Calculated properties

## substoichiometric polar Pca2_1 HfO2 with uncompensated oxygen vacancies occupying 3.12% of the O sublattice, (001)-oriented layer strained +2% along both in-plane axes, Hf32O62 cell
DFT (LDA) results
remark: not checked against measurements
cell parameter a: 5.286 Å
b-axis length: 5.073 Å
lattice parameter c: 4.909 Å

## rutile-based superlattice of TiO2 and HfO2 layered parallel to the (001) plane, alternating 5 and 1 cation layers, zero stress, space group C2/m, ideal rutile axes with a ≤ b
DFT (LDA) results
remark: not checked against measurements; the rutile cell can't hold a distortion that may lower it
lattice parameter along the a axis: 4.594 Å
cell length b: 4.594 Å
c: 2.969 Å
cell volume divided by the number of formula units: 31.33 Å^3
largest deviation of α, β or γ from 90°: 0.4 degrees

## Zn-Nb co-doped wurtzite GaN with 4.17% Zn and 2.08% Nb on the cation sites, σ = 0, single SQS configuration, Ga45Zn2NbN48
r2SCAN+rVV10 results
remark: not checked against measurements
cell parameter a: 3.187 Å
lattice parameter c: 5.182 Å

## Ti2GeC MAX phase [P63/mmc]
DFT (r2SCAN) results
unit-cell edge length a: 3.084 Å
c: 12.911 Å
measured: a = 3.07, c = 12.93 Å (MAX phase)

## Al-doped polar orthorhombic HfO2 (Pca2₁) with Al on 6.25% of cation sites and charge-compensating vacancies on 1.56% of O sites, (001)-oriented film at +2% biaxial strain, single Hf30Al2O63 special quasirandom structure
DFT (PBEsol) results
remark: not checked against measurements
cell parameter a: 5.323 Å
b-axis length: 5.098 Å
lattice parameter c: 4.976 Å

## polar orthorhombic (Pca21) Hf0.5Zr0.5O2, (011)-oriented film at -1% biaxial strain, single Hf16Zr16O64 special quasirandom structure
DFT (LDA) results
remark: not checked against measurements
cell parameter a: 5.146 Å
b-axis length: 5.000 Å
lattice parameter c: 5.010 Å

## Ba-doped polar orthorhombic Hf0.5Zr0.5O2 (Pca2₁) with Ba on 6.25% of cation sites and charge-compensating vacancies on 3.12% of O sites, σ = 0, single SQS configuration, Hf15Zr15Ba2O62
hybrid DFT (HSE06) results
remark: not checked against measurements
cell parameter a: 5.303 Å
b-axis length: 5.050 Å
lattice parameter c: 5.134 Å

## Mg-Ti co-doped wurtzite AlN with 8.33% Mg and 8.33% Ti on the cation sites, (0001)-oriented film at 0% biaxial strain, single Al40Mg4Ti4N48 special quasirandom structure
r2SCAN+rVV10 results
remark: not checked against measurements
cell parameter a: 3.147 Å
lattice parameter c: 4.979 Å